We ran DFT (PBEsol) on an O atom in an interstitial site of the asymmetric 70° (10 -6 -4 1)/(8 -6 -2 -9) GB in hcp Ru (site 115 of 137, sorted from most to least stable with an ML potential, 0.99 solute atoms nm⁻²) (remark: not checked against measurements) and found that its segregation energy, E_seg = E(segregated) − E(most stable site in bulk Ru) is -0.29 eV.